Simulation summary

Q: What does r2SCAN meta-GGA give for monoclinic LaIn2BiTe4 in P2/m ((001) biaxial strain, ε = +3.6%)?
A: The average volume per atom is 36.9 Å³/atom.

Q: What does DFT-LDA give for rhombohedral CdBeZn2S4 in R3m?
A: The average volume per atom is 18.6 Å³/atom.

Task: estimate the DFT (PBEsol) result for tetragonal Cs2TeF4Cl2 in I4/mmm.
Answer: average volume per atom 30.4 Å³/atom

Q: What does DFT-LDA give for orthorhombic Hf2B3C in Imm2?
A: The average volume per atom is 9.2 Å³/atom.

Task: estimate the r2SCAN meta-GGA result for ZnAlBiS in R3m.
Answer: average volume per atom 25.9 Å³/atom

Q: What does DFT-LDA give for monoclinic Na4AuIBrCl in P2/m (under uniaxial strain of -1.6% in the [001] direction)?
A: The average volume per atom is 24.5 Å³/atom.

Q: What does r2SCAN meta-GGA give for monoclinic Rb2OsO2F4 in C2/m?
A: The average volume per atom is 16.4 Å³/atom.

Q: What does HSE12 give for triclinic Y3Zr3Sb2As4 in P-1?
A: The average volume per atom is 23.5 Å³/atom.

Q: What does DFT-LDA give for cubic VWMoRu in F-43m?
A: The average volume per atom is 14.1 Å³/atom.

Task: estimate the rVV10 result for trigonal ZrMoSe3Te in P3m1 (at 2 gigapascals).
Answer: average volume per atom 23.5 Å³/atom

Task: estimate the rSCAN result for tetragonal BaSrCa2Sb2O in I4mm.
Answer: average volume per atom 29.3 Å³/atom

Task: estimate the PET-OMAD-S (machine-learned potential) result for Ta4Mo in C2/m.
Answer: average volume per atom 17.1 Å³/atom